DFT results

| Crystal | Symmetry | System | Functional | Remark | Result |
|---|---|---|---|---|---|
| monoclinic ZrO2 | P21/c | N on O's site next to Sr on Zr's site, charge +3, on the O site with 3 Zr at 2.05 to 2.16 Å | r2SCAN | such values missed their lab check | initial-state O 1s core-level shift ΔEB with respect to the perfect crystal for the atom at 3.2 Å from the defect centre 0.09 eV; initial-state O 1s core-level shift ΔEB with respect to the perfect crystal for the atom at 3.3 Å from the defect centre 1.23 eV; initial-state O 1s core-level shift ΔEB with respect to the perfect crystal for the atom at 3.6 Å from the defect centre 0.71 eV; initial-state ΔEB(O 1s), defective minus perfect crystal, for a single atom 4.2 Å from the defect centre (lower signed value of 2 site types there) 0.37 eV; initial-state O 1s core-level binding energy shift relative to the pristine crystal for an atom 4.2 Å from the defect center (higher value of 2 inequivalent site types at that distance) 0.54 eV; initial-state O 1s core-level shift ΔEB with respect to the perfect crystal for the atom at 4.7 Å from the defect centre 0.92 eV |
| α-Al2O3 | R-3c | La on Al's site next to Zr on Al's site, charge +1 | r2SCAN | such values missed their lab check | mean initial-state O 1s binding energy shift of 3 atoms at 1.6 Å from the defect centre, relative to the pristine crystal 0.33 eV; mean initial-state O 1s binding energy shift of 3 atoms at 2.8 Å from the defect centre, relative to the pristine crystal -0.03 eV; mean initial-state O 1s binding energy shift of 3 atoms at 3.1 Å from the defect centre, relative to the pristine crystal 0.67 eV; mean initial-state O 1s binding energy shift of 3 atoms at 4.2 Å from the defect centre, relative to the pristine crystal 0.63 eV; mean initial-state O 1s binding energy shift of 2 atoms at 5.7 Å from the defect centre, relative to the pristine crystal 0.48 eV |
| monoclinic HfO₂ | P2₁/c, No. 14 | complex formed by substitutional scandium on the hafnium site and an interstitial copper atom, charge -2 | r2SCAN | such values missed their lab check | initial-state ΔEB(O 1s), defective minus perfect crystal, for a single atom 1.6 Å from the defect centre (lower signed value of 2 site types there) -0.38 eV; initial-state O 1s core-level binding energy shift relative to the pristine crystal for an atom 1.6 Å from the defect center (higher value of 2 inequivalent site types at that distance) -0.06 eV; initial-state O 1s core-level shift ΔEB with respect to the perfect crystal for the atom at 2.4 Å from the defect centre -0.52 eV; initial-state O 1s core-level shift ΔEB with respect to the perfect crystal for the atom at 2.5 Å from the defect centre -0.53 eV; initial-state O 1s core-level shift ΔEB with respect to the perfect crystal for the atom at 2.8 Å from the defect centre -0.51 eV; initial-state O 1s core-level shift ΔEB with respect to the perfect crystal for the atom at 3.0 Å from the defect centre -0.25 eV |
| alpha-quartz GeO₂ | - | complex formed by substitutional hafnium on the germanium site and a germanium vacancy defect, charge 0 | r2SCAN | such values missed their lab check | initial-state O 1s core-level shift ΔEB with respect to the perfect crystal for the atom at 4.0 Å from the defect centre -0.20 eV; initial-state O 1s core-level shift ΔEB with respect to the perfect crystal for the atom at 4.4 Å from the defect centre -0.01 eV; initial-state Ge 2p core-level shift ΔEB with respect to the perfect crystal for the atom at 5.1 Å from the defect centre 0.31 eV |
| HfZrO4 | Pc | C on O's site next to Ti on Hf's site, polar orthorhombic phase, Hf and Zr in alternate (001) planes, charge +2, on the O site with 2 Hf at 2.04 to 2.13 Å and 1 Zr at 2.17 Å | r2SCAN | such values missed their lab check | initial-state O 1s core-level shift ΔEB with respect to the perfect crystal for the atom at 1.6 Å from the defect centre 1.84 eV; initial-state O 1s core-level shift ΔEB with respect to the perfect crystal for the atom at 1.8 Å from the defect centre 1.60 eV; initial-state O 1s core-level shift ΔEB with respect to the perfect crystal for the atom at 2.2 Å from the defect centre 0.64 eV; initial-state O 1s core-level shift ΔEB with respect to the perfect crystal for the atom at 2.5 Å from the defect centre 0.49 eV; initial-state O 1s core-level shift ΔEB with respect to the perfect crystal for the atom at 3.0 Å from the defect centre 0.31 eV; initial-state O 1s core-level shift ΔEB with respect to the perfect crystal for the atom at 3.1 Å from the defect centre 0.36 eV |